Calculated properties

Calculations on PtPdZn2 in Pmmm with GGA-PBEsol yield a minimum optical phonon frequency ω_min at the Γ point (imaginary modes negative) of 95.53 cm⁻¹. Calculations on trigonal Al2NP in P3m1 (-1% biaxial strain in the (0001) plane) with SevenNet-l3i5 (machine-learned potential) yield a minimum optical phonon frequency ω_min at the Γ point (imaginary modes negative) of 141.5 cm⁻¹. Calculations on wurtzite CdTe in P63mc with GGA-PBE yield a minimum optical phonon frequency ω_min at the Γ point (imaginary modes negative) of 28.74 cm⁻¹. With PET-OMat-S+D3(BJ) (machine-learned potential), we obtain for orthorhombic SbSeBr in Pnma (on the lattice of SbSBr) a minimum optical phonon frequency ω_min at the Γ point (imaginary modes negative) of 28.57 cm⁻¹. With r²SCAN, we obtain for trigonal TaNbC in P-3m1 a minimum optical phonon frequency ω_min at the Γ point (imaginary modes negative) of 76.55 cm⁻¹. With GGA-PBE, we obtain for tetragonal ZrO2 (+3.6% biaxial strain in the (001) plane) a minimum optical phonon frequency ω_min at the Γ point (imaginary modes negative) of -75.41 cm⁻¹. Calculations on α-Zr in P63/mmc with PET-OMAD-S (machine-learned potential) yield a minimum optical phonon frequency ω_min at the Γ point (imaginary modes negative) of 66.94 cm⁻¹. With MACE-MPA-0 (machine-learned potential), we obtain for orthorhombic ordered In0.5Ga0.25Al0.25As in Pmm2 a minimum optical phonon frequency ω_min at the Γ point (imaginary modes negative) of 52.00 cm⁻¹. With PET-OMat-S+D3(BJ) (machine-learned potential), we obtain for monoclinic HfVCl8 in P2 a minimum optical phonon frequency ω_min at the Γ point (imaginary modes negative) of 41.36 cm⁻¹. Calculations on hexagonal NbMoS4 in P-6m2 with PBE+D3(BJ) yield a minimum optical phonon frequency ω_min at the Γ point (imaginary modes negative) of 29.44 cm⁻¹. Calculations on wurtzite Si0.5Ge0.5 in P63mc (-2.4% uniaxial strain along [11-20]) with GGA-PBEsol yield a minimum optical phonon frequency ω_min at the Γ point (imaginary modes negative) of 66.90 cm⁻¹. With PET-OMat-S (machine-learned potential), we obtain for orthorhombic FeTe2 (-3% uniaxial strain along [010]) a minimum optical phonon frequency ω_min at the Γ point (imaginary modes negative) of 105.9 cm⁻¹. Calculations on SnSiO4 in Cmmm with DFT-LDA yield a minimum optical phonon frequency ω_min at the Γ point (imaginary modes negative) of 134.5 cm⁻¹ and a direction-averaged optical dielectric constant of 3.977. With DFT-LDA, we obtain for rhombohedral ReLi2Cl6 in R-3 (remark: not the ground state) a minimum optical phonon frequency ω_min at the Γ point (imaginary modes negative) of 100.7 cm⁻¹. Calculations on trigonal ordered In0.5Al0.5P0.5As0.5 in P3m1 (+1% biaxial strain in the (0001) plane, other dimensions held) with GFN1-xTB (tight binding) yield a minimum optical phonon frequency ω_min at the Γ point (imaginary modes negative) of 25.34 cm⁻¹. Calculations on a 2D sheet of FeBr2 with SevenNet-0 (machine-learned potential) yield a minimum optical phonon frequency ω_min at the Γ point (imaginary modes negative) of 72.73 cm⁻¹. Calculations on CdI2-type HfSe2 with optB88-vdW yield a minimum optical phonon frequency ω_min at the Γ point (imaginary modes negative) of 91.16 cm⁻¹. Calculations on tetragonal ordered BaHf0.5Ti0.5O3 in P4/mmm (at 1.5 GPa) with GGA-PBEsol yield a minimum optical phonon frequency ω_min at the Γ point (imaginary modes negative) of -245.2 cm⁻¹, a direction-averaged optical dielectric constant of 5.607 and a n∞ (orientational average) of 2.368. With GGA-PBEsol, we obtain for tetragonal Li2ScInO4 in I-4m2 a minimum optical phonon frequency ω_min at the Γ point (imaginary modes negative) of 129.5 cm⁻¹. Calculations on orthorhombic ordered WS1.5Se0.5 in Pmm2 (+2% uniaxial strain along [001]) with GFN1-xTB (tight binding) yield a minimum optical phonon frequency ω_min at the Γ point (imaginary modes negative) of 22.43 cm⁻¹. Calculations on tetragonal ordered In0.5Al0.5Sb in P-4m2 (-0.75% biaxial strain in the (001) plane) with MACE-MPA-0 (machine-learned potential) yield a minimum optical phonon frequency ω_min at the Γ point (imaginary modes negative) of 53.40 cm⁻¹. With PET-OMat-S (machine-learned potential), we obtain for trigonal ordered Ga1.5Al0.5NP in P3m1 a minimum optical phonon frequency ω_min at the Γ point (imaginary modes negative) of 62.50 cm⁻¹. Calculations on tetragonal LaRhSn3 in I4mm with PET-OMat-S (machine-learned potential) yield a minimum optical phonon frequency ω_min at the Γ point (imaginary modes negative) of 62.97 cm⁻¹. With GGA-PBEsol, we obtain for orthorhombic In3PAsSb in Imm2 a minimum optical phonon frequency ω_min at the Γ point (imaginary modes negative) of 40.03 cm⁻¹. With PET-OMat-S (machine-learned potential), we obtain for TiNbRu2 in P4/mmm (-1.5% uniaxial strain along [110]) a minimum optical phonon frequency ω_min at the Γ point (imaginary modes negative) of 130.9 cm⁻¹. Calculations on L12 Au3Ni in Pm-3m (at 6 GPa) with PET-OMat-S (machine-learned potential) yield a minimum optical phonon frequency ω_min at the Γ point (imaginary modes negative) of 89.18 cm⁻¹. With SevenNet-0 (machine-learned potential), we obtain for trigonal ordered Hg0.25Zn0.75O in P3m1 a minimum optical phonon frequency ω_min at the Γ point (imaginary modes negative) of 23.52 cm⁻¹. Calculations on tetragonal Li2CrF6 in P42/mnm with MACE-MPA-0 (machine-learned potential) yield a minimum optical phonon frequency ω_min at the Γ point (imaginary modes negative) of 84.44 cm⁻¹. Calculations on antifluorite Rb2Se in Fm-3m with SevenNet-0 (machine-learned potential) yield a minimum optical phonon frequency ω_min at the Γ point (imaginary modes negative) of 60.44 cm⁻¹. With SevenNet-0+D3(BJ) (machine-learned potential), we obtain for tetragonal ordered Hf0.25Zr0.5Ti0.25Se2 in I-42m a minimum optical phonon frequency ω_min at the Γ point (imaginary modes negative) of 54.74 cm⁻¹. With EAM (force field), we obtain for L12 Fe3Pt in Pm-3m (+1% biaxial strain in the (001) plane) a minimum optical phonon frequency ω_min at the Γ point (imaginary modes negative) of 140.9 cm⁻¹. Calculations on tetragonal SrRu2As2 in I4/mmm (-3% uniaxial strain along [100], other dimensions held) with SevenNet-0 (machine-learned potential) yield a minimum optical phonon frequency ω_min at the Γ point (imaginary modes negative) of 55.70 cm⁻¹.